First-principles data

Within r²SCAN+U+rVV10, VBr3 (P-1) is found to have a modulus of rigidity (G) of 11.6 GPa, a Young modulus of 28.8 GPa, a Poisson's coefficient ν of 0.24, a density ρ of 4.39 g cm⁻³, a bulk modulus B of 17.1 GPa and a universal elastic anisotropy index of 2.1. As measured, VBr3 (BiI3 type, R-3) has a density of 4.2 g/cm³ (298 K, pycnometer).

La2CuZn4Ga3 (#115) was studied in r²SCAN, where its modulus of rigidity (G) equals 45.2 GPa, its Young modulus equals 115 GPa, its Poisson's coefficient ν equals 0.27, its density ρ equals 7.04 g cm⁻³, its bulk modulus B equals 82.0 GPa and its universal elastic anisotropy index equals 0.34.

LaNi3PtB (#191) was studied in r²SCAN, where its modulus of rigidity (G) equals 67.9 GPa, its Young modulus equals 179 GPa, its Poisson's coefficient ν equals 0.32, its density ρ equals 10.4 g cm⁻³, its bulk modulus B equals 167 GPa and its universal elastic anisotropy index equals 0.17.

Within r²SCAN, BaCoZn2Ge (#123) is found to have a modulus of rigidity (G) of 38.7 GPa, a Young modulus of 97.2 GPa, a Poisson's coefficient ν of 0.26, a density ρ of 6.43 g cm⁻³, a bulk modulus B of 66.7 GPa and a universal elastic anisotropy index of 1.8.

Within r²SCAN+rVV10, GeB2O5 (#1) is found to have a modulus of rigidity (G) of 19.1 GPa, a Young modulus of 46.8 GPa, a Poisson's coefficient ν of 0.22, a density ρ of 2.87 g cm⁻³, a bulk modulus B of 15.9 GPa and a universal elastic anisotropy index of 12.

Within r²SCAN, MnIr2 (#8) is found to have a modulus of rigidity (G) of 136 GPa, a Young modulus of 347 GPa, a Poisson's coefficient ν of 0.27, a density ρ of 17.4 g cm⁻³, a bulk modulus B of 252 GPa and a universal elastic anisotropy index of 0.20.

Within r²SCAN, CaIrGe (#129) is found to have a modulus of rigidity (G) of 51.4 GPa, a Young modulus of 127 GPa, a Poisson's coefficient ν of 0.24, a density ρ of 8.34 g cm⁻³, a bulk modulus B of 75.9 GPa and a universal elastic anisotropy index of 0.95.

K3GdAs2S8 (#15) was studied in r²SCAN+rVV10, where its modulus of rigidity (G) equals 10.8 GPa, its Young modulus equals 27.3 GPa, its Poisson's coefficient ν equals 0.27, its density ρ equals 3.01 g cm⁻³, its bulk modulus B equals 18.2 GPa and its universal elastic anisotropy index equals 0.74.

Within r²SCAN+U, chromium arsenate (CrAsO4) (#65) is found to have a modulus of rigidity (G) of 138 GPa, a Young modulus of 347 GPa, a Poisson's coefficient ν of 0.26, a density ρ of 5.55 g cm⁻³, a bulk modulus B of 236 GPa and a universal elastic anisotropy index of 1.8.

YMn2O6 (#162) was studied in r²SCAN+U, where its modulus of rigidity (G) equals 58.6 GPa, its Young modulus equals 157 GPa, its Poisson's coefficient ν equals 0.34, its density ρ equals 4.82 g cm⁻³, its bulk modulus B equals 163 GPa and its universal elastic anisotropy index equals 1.1.

Y2Rh4PtB4 (#69) was studied in r²SCAN, where its modulus of rigidity (G) equals 87.3 GPa, its Young modulus equals 228 GPa, its Poisson's coefficient ν equals 0.31, its density ρ equals 9.14 g cm⁻³, its bulk modulus B equals 196 GPa and its universal elastic anisotropy index equals 0.42.

Within r²SCAN, YIr2B2 (#70) is found to have a modulus of rigidity (G) of 49.7 GPa, a Young modulus of 138 GPa, a Poisson's coefficient ν of 0.39, a density ρ of 11.3 g cm⁻³, a bulk modulus B of 209 GPa and a universal elastic anisotropy index of 4.4.

PtAlGe (#216) was studied in r²SCAN, where its modulus of rigidity (G) equals 31.1 GPa, its Young modulus equals 86.7 GPa, its Poisson's coefficient ν equals 0.40, its density ρ equals 9.40 g cm⁻³, its bulk modulus B equals 139 GPa and its universal elastic anisotropy index equals 0.25.

CaMgSc4O8 (#160) was studied in r²SCAN, where its modulus of rigidity (G) equals 68.9 GPa, its Young modulus equals 179 GPa, its Poisson's coefficient ν equals 0.30, its density ρ equals 3.51 g cm⁻³, its bulk modulus B equals 148 GPa and its universal elastic anisotropy index equals 0.25.

MgV3Ru4 (P4/mmm) was studied in r²SCAN, where its modulus of rigidity (G) equals 111 GPa, its Young modulus equals 280 GPa, its Poisson's coefficient ν equals 0.26, its density ρ equals 8.77 g cm⁻³, its bulk modulus B equals 196 GPa and its universal elastic anisotropy index equals 0.04.

Within r²SCAN+rVV10, YScTe3 (#11) is found to have a modulus of rigidity (G) of 20.0 GPa, a Young modulus of 50.6 GPa, a Poisson's coefficient ν of 0.26, a density ρ of 5.28 g cm⁻³, a bulk modulus B of 34.9 GPa and a universal elastic anisotropy index of 0.31.